Calculations on (111) cleavage through a layer of substitutional Te on Cu sites in Cu [Fm-3m] (4.52 Te per nm² or 1 per 4 primitive cells of the plane, neutral cell, cut between atomic planes 2.06 Å apart) with r2SCAN+rVV10 on r2SCAN geometries (remark: the same calculation in r2SCAN missed its lab check) yield a change in the relaxed work of separation per Te atom (its segregation energy from the crystal to the new surface, negative if it embrittles) of -2.93 eV and a relative change in the relaxed work of separation (from the pure crystal's) of -56.9 %.